{"compound": "a-BCH (atomic ratio B:C:H = 28:65:7, 3.063 g/cc)", "method": "r2SCAN+rVV10", "remark": "a learned potential made the glass; the glass is under strong stress", "electronic dielectric constant": 12.0, "static dielectric constant": 15.5}
{"compound": "a-Al0.35Hf0.35Zr0.3O1.82", "method": "r2SCAN+rVV10", "remark": "a learned potential made the glass; this method failed its lab check; its conductivities tend to be low", "Allen-Feldman thermal conductivity at 300 K [W/(m K)]": 0.916, "thermal diffusivity at 300 K [mm²/s]": 0.366}
{"compound": "a-Ge0.42Te0.36Si0.22", "method": "r2SCAN", "remark": "a learned potential made the glass", "static dielectric constant": 19.201}
{"compound": "amorphous silicon-oxygen (33.3 at.% Si and 66.7 at.% O)", "system": "S at the Si position (S_{Si}), mean of the individual site values", "method": "r2SCAN", "remark": "the same calculation in HSE06 failed its lab check; a learned potential made the glass", "transition level above valence band (+2/+1) [eV]": 1.94, "transition level above valence band (+1/0) [eV]": 1.28, "transition level above valence band (0/-1) [eV]": 4.62, "transition level above valence band (+2/0) [eV]": 1.61}
{"compound": "amorphous cobalt-silicon-boron alloy (80 at.% Co, 10 at.% Si and 10 at.% B)", "method": "r2SCAN", "remark": "a learned potential made the glass; some cells are partly ordered", "harmonic heat capacity (100 K) [J/(g K)]": 0.231, "harmonic heat capacity (150 K) [J/(g K)]": 0.324, "harmonic heat capacity (200 K) [J/(g K)]": 0.377, "harmonic heat capacity (250 K) [J/(g K)]": 0.410, "harmonic heat capacity (300 K) [J/(g K)]": 0.430, "harmonic heat capacity (400 K) [J/(g K)]": 0.453}
{"compound": "amorphous Ge44As8Se24Te24", "method": "r2SCAN+rVV10", "remark": "a learned potential made the glass; this method failed its lab check; its conductivities tend to be low", "Allen-Feldman thermal conductivity at 300 K [W/(m K)]": 0.175, "thermal diffusivity at 300 K [mm²/s]": 0.126}
{"compound": "a-Ge0.31Te0.3Si0.22Se0.17", "method": "r2SCAN+rVV10", "remark": "a learned potential made the glass; this method failed its lab check; its conductivities tend to be low", "Allen-Feldman thermal conductivity at 300 K [W/(m K)]": 0.157, "thermal diffusivity at 300 K [mm²/s]": 0.122}
{"compound": "amorphous silicon-nitrogen-oxygen (36.4 at.% Si, 18.2 at.% N and 45.5 at.% O)", "system": "Ti at the Si position (Ti_{Si})", "method": "HSE06", "remark": "this method failed its lab check in oxides; a learned potential made the glass; HSE06 spreads holes too much in silica; the carrier often lies away from the defect", "standard deviation over sites of the transition level above valence band (+1/0) [eV]": 0.19}